{"formula": "ScTaO4", "sg": "I-4m2", "case": "Cl substituting for O (next to 1 Sc and 2 Ta), 1 in 20", "xc": "DFT-PBE", "remark": "doubtful: it includes the strain energy of another functional's geometry", "substitutional energy [eV]": 3.7}
{"formula": "Ag2Se", "sg": "P212121", "case": "As substituting for Se, 1 in 8", "xc": "DFT-PBEsol", "substitutional energy [eV]": 0.9}
{"formula": "Zr₂TiSnN₄Cl₄", "sg": "Fmm2", "case": "Ta atom occupying a Zr lattice site (TaZr), 1 in every 6 substituted", "xc": "vdW-DF-C09", "remark": "doubtful: it includes the strain energy of another functional's geometry", "substitutional energy [eV]": 1.3}
{"formula": "ordered Ge₁.₅Si₁.₅N₄", "sg": "Imm2", "case": "Al atom occupying a Ge lattice site (AlGe) (4-fold site), 1 in every 6 substituted", "xc": "DFT-r2SCAN", "substitutional energy [eV]": -0.9}